Computed values

Calculations on gaseous BCl2(OSiMe3) (name: dichloro(trimethylsiloxy)borane) with G0W0@ωB97X-D3(BJ)//ωB97X-D3(BJ) (remark: not checked against measurements) yield a binding energy of occupied level 16 (counted from the highest, with levels of like energy grouped) of 22.5 eV, a binding energy of occupied level 17 (counted from the highest, with levels of like energy grouped) of 23.4 eV, a binding energy of occupied level 18 (counted from the highest, with levels of like energy grouped) of 25.2 eV, a binding energy of occupied level 19 (counted from the highest, with levels of like energy grouped) of 26.0 eV and a binding energy of occupied level 20 (counted from the highest, with levels of like energy grouped) of 31.7 eV.
With G0W0@ωB97X-D3(BJ)//ωB97X-D3(BJ), we obtain for gaseous SiCpCl3 (name: trichloro(cyclopentadienyl)silane) (remark: not checked against measurements) a binding energy of occupied level 16 (counted from the highest, with levels of like energy grouped) of 22.8 eV, a binding energy of occupied level 17 (counted from the highest, with levels of like energy grouped) of 22.9 eV, a binding energy of occupied level 18 (counted from the highest, with levels of like energy grouped) of 25.3 eV, a binding energy of occupied level 19 (counted from the highest, with levels of like energy grouped) of 26.3 eV and a binding energy of occupied level 20 (counted from the highest, with levels of like energy grouped) of 27.1 eV.